{"compound": "thermal ALD of TiSi2 on Si-terminated C54-TiSi2(111) from Ti(N(CH3)2)2Cl2, then Si2Cl6, then H2", "system": "doses: 10 Pa for 2 s then 100 Pa for 10 s then 100 Pa for 10 s, with 5 s purges", "method": "a mean-field microkinetic model on optB88-vdW//rev-vdW-DF2 (worse than guessing on published processes)", "remark": "this model missed its lab check; growth from the precursor alone may be false; the model has no sink for the precursor's carbon, so any that stays limits growth; saturation is unsure, as dense layers rebuild the surface; no growth of TiSi2, with solid TiN favoured; that may be false, as this functional puts deposition too far uphill; the precursor alone deposits more if its residues can form a compound", "net Si gain per ALD cycle at a substrate temperature of 400 °C [atoms/nm²]": 0.046, "net Ti gain per ALD cycle at a substrate temperature of 400 °C [atoms/nm²]": 0.043}